First-principles data

β-Si3N4(0001) with 6.0 NH2 and 6.0 NH per nm², N atom (in Cl2H3HfN2; bonded to H, N and Hf) of the adsorbed product of the step N-HfCl3* + N2H4 → N-HfCl2(NHNH2)* + HCl (earlier: HfCl4 binds at N-H and loses Cl as HCl), coverage 0.67 per nm² / HSE06 ΔSCF on r2SCAN+rVV10 geometries (remark: its lab check passed, but had no case like this; the product may have lower forms) / core-level N 1s binding energy (from the vacuum level of the adsorbate-free surface, calibrated to one measured line) 402.24 eV / core-level N 1s binding-energy shift (relative to the substrate's own line) 1.80 eV